First-principles data

[DD-PBE0 on HSE06 geometries] 4H-SiC in P63mc, O on C's site next to a vacancy of Si, 4H polytype, charge -1, spin 1/2, on the hexagonal site of C and the quasi-cubic site of Si, about C1 symmetry, nucleus: C with 3 Si at 1.83 to 1.84 Å, with the most spin: isotropic ¹³C hyperfine coupling constant = 109 MHz, axial component b of the carbon-13 hyperfine tensor (A∥ = a + 2b) = 55.6 MHz, Voronoi spin population of the atom = 0.638 electrons
[HSE] cubic diamond (C), F_C defect, charge 0, spin 3/2, about C3v symmetry, nucleus: C with 4 C at 1.47 to 1.55 Å, 1.47 Å from the atom with the most spin, mean of 3 alike (remark: a state with opposed spins is lower; not HSE06's ground state): isotropic ¹³C hyperfine coupling constant = -10.8 MHz, axial component b of the carbon-13 hyperfine tensor (A∥ = a + 2b) = 0.51 MHz, Voronoi spin population of the atom = -0.002 electrons, s-projected spin magnetization within the atom's PAW sphere = -0.005 electrons, PAW-sphere p spin population of the atom = -0.020 electrons